Computed values

formula; symmetry; system; theory; remark; result
Ca₃WO₆ (tricalcium tungstate); R-3; chlorine dopant on an oxygen site (Cl_O), 18f (0.03, 0.19, 0.4); r2SCAN with HSE06 band edges; further charges may be stable; "(0/+) charge transition level above the VBM 3.66 eV; (0/+) charge transition level below the CBM 1.21 eV"
rhombohedral antimony telluride; R-3m; interstitial antimony (Sbᵢ); r2SCAN+rVV10 with HSE06 band edges; -; "(−/3+) charge transition level above the VBM 0.21 eV; (−/3+) charge transition level below the CBM 0.22 eV"
ErMoO₄Cl; C2/m; erbium vacancy (V_Er); HSE; 4f levels left out; "(2−/−) charge transition level above the VBM 2.11 eV; (2−/−) charge transition level below the CBM 1.64 eV; (3−/2−) charge transition level above the VBM 2.29 eV; (3−/2−) charge transition level below the CBM 1.47 eV"
Li₂CdSiS₄; Pmn2₁; cadmium on the lithium site (Cd_Li); DD-RSH-CAM; -; "(−/+) charge transition level above the VBM 4.35 eV; (−/+) charge transition level below the CBM 0.42 eV"
Zn2TeSe; I-42d; N on Se's site; r2SCAN+rVV10 with HSE06 band edges; -; "(−/0) charge transition level above the VBM 0.06 eV; (−/0) charge transition level below the CBM 2.23 eV"
Hf7ZrO16; P1; Nb on Zr's site; HSE; -; "(0/+) charge transition level above the VBM 3.57 eV; (0/+) charge transition level below the CBM 2.33 eV; (−/0) charge transition level above the VBM 4.19 eV; (−/0) charge transition level below the CBM 1.71 eV"
Cu₂HgSiS₄; Pmn2₁; copper vacancy (V_Cu); HSE; -; "(−/0) charge transition level above the VBM 0.07 eV; (−/0) charge transition level below the CBM 1.57 eV"
aragonite-type strontium carbonate; -; holmium dopant on a strontium site (Ho_Sr); HSE; 4f levels left out; "(−/+) charge transition level above the VBM 4.58 eV; (−/+) charge transition level below the CBM 1.87 eV"
t-zirconia; -; nickel in an interstitial position (Niᵢ); DD-RSH-CAM; further charges may be stable; "(0/+) charge transition level above the VBM 6.60 eV; (0/+) charge transition level below the CBM 0.06 eV"
Sr₂BiV₃O₁₁ (strontium bismuth vanadium oxide); P-1; lead dopant on a bismuth site (Pb_Bi); HSE; -; "(−/+) charge transition level above the VBM 1.53 eV; (−/+) charge transition level below the CBM 2.52 eV"
InAl₂As₃ (indium aluminum arsenide); Cc; interstitial arsenic (Asᵢ); HSE; further charges may be stable; "(2+/3+) charge transition level above the VBM 0.22 eV; (2+/3+) charge transition level below the CBM 1.82 eV; (+/2+) charge transition level above the VBM 0.26 eV; (+/2+) charge transition level below the CBM 1.78 eV; (0/+) charge transition level above the VBM 0.58 eV; (0/+) charge transition level below the CBM 1.45 eV"
MgCN₂ (magnesium cyanamide); R-3m; nitrogen vacancy (V_N); r2SCAN with HSE06 band edges; further charges may be stable; "(0/+) charge transition level above the VBM 3.96 eV; (0/+) charge transition level below the CBM 1.13 eV"